Q: What does MACE-MPA-0 (machine-learned potential) give for V substituting for W in WSBr (F-43m) (1 in 8)?
A: The substitution energy is -1.5 eV.

Experiment gives MgO (Fm-3m) an ionisation energy of 9.1 eV (UPS).
Task: estimate the DFT (r2SCAN) result for the (001) surface of MgO (Fm-3m) (6.3 Å film).
Answer: ionization potential 5.4 eV

Q: What does LDA+SOC give for LiMg₂Pt (R3̄m) ((111) biaxial strain, ε∥ = +2%)?
A: The density of states within about 0.4 eV of the Fermi level is 0.354 states/eV per atom.

Task: estimate the SevenNet-l3i5 (machine-learned potential) result for a neutral V(Ge) center in GeSi₁₁ (P4̄m2) (48-atom supercell, Si-rich conditions).
Answer: formation energy 2.4 eV

Q: What does DFT-PBEsol give for Cd₂SeTe (P3m1)?
A: The lattice constant a is 4.452 Å, the lattice constant c is 7.283 Å, the density is 5.729 g/cm³, the mean distance to the nearest neighbour is 2.684 Å and the mean distance from Se to its 4 nearest neighbours is 2.672 Å.

Q: What does DFT-PBEsol give for the (0001) surface of trigonal Te (P3121) (14.0 Å film) (remark: doubtful)?
A: The mean distance to the nearest neighbour is 2.849 Å and the shortest distance between two atoms is 2.785 Å.

Q: What does DFT-PBE give for a (010)-oriented surface of lanthanum yttrium oxide (LaYO₃) (P2₁/m) (thickness t = 3.8 Å)?
A: The electron affinity is 1.5 eV.

Task: estimate the DFT-PBE result for a (101)-oriented RhCo₂Pt₃ surface (P4/mmm) (thickness t = 7.9 Å).
Answer: net magnetic moment 1.0 μB per atom

Task: estimate the DFT-PBEsol result for the (001) surface of CoAl2 (I4/mmm) (4.1 Å film).
Answer: surface energy 1.7 J/m²

Task: estimate the DFT-PBE result for the (10-10) surface of VTaC2 (R-3m) (5.2 Å film).
Answer: density of states within about 0.2 eV of the Fermi level 0.490 states/eV per atom

Q: What does DFT-PBEsol give for a (112̄0)-oriented Ca₃S₂Se surface (P6̄m2) (thickness t = 4.0 Å)?
A: The electron affinity is 2.4 eV.

Q: What does PET-OMat-S (machine-learned potential) give for a neutral Ga(As) center in zincblende gallium arsenide (32-atom supercell, As-rich conditions)?
A: The formation energy is 2.5 eV.

Q: What does DFT (LDA) give for GeBiSbTe4 (R3m)?
A: The mean electron effective mass is 0.09 electron masses.

Q: What does DFT (r2SCAN) give for a Ga(C) center in MoCSi (I4mm) (1 of 9 replaced)?
A: The density of states within about 0.4 eV of the Fermi level is 0.509 states/eV per atom.

Task: estimate the r²SCAN+D3(BJ) result for a (110)-oriented GaAlP₂ surface (I4̄2d) (thickness t = 3.9 Å).
Answer: surface energy 0.9 J/m²

Q: What does DFT-PBE give for a (010)-oriented Ga₃AlAs₄ surface (Cm) (thickness t = 8.2 Å)?
A: The mean distance to the nearest neighbour is 2.474 Å, the distance between the film's outermost nuclei is 6.640 Å and the shortest distance between two atoms is 2.450 Å.